DFT results

Task: estimate the r2SCAN+rVV10 result for a Si atom (in Cl4H3N2Si2; bonded to N, Cl and Si, and to N of the surface) of the adsorbed product of the step N-Si(SiCl3)Cl2* + N2H4 → N-Si(SiCl3)Cl(NHNH2)* + HCl (earlier: Si2Cl6 binds at N-H and loses Cl as HCl; SiCl3 = trichlorosilyl) on β-Si3N4(0001) termination carrying 6.0 NH2 + 6.0 NH per nm² (0.67 nm⁻² coverage) (remark: the product may have lower forms).
Answer: interatomic distance between bonded Si and N atoms 1.71 Å, interatomic distance between bonded Si and Cl atoms 2.08 Å, length of the Si–Si bond 2.35 Å, Si–N bond length to the surface 1.67 Å and height h above the top non-H atom of the adsorbate-free slab 1.6 Å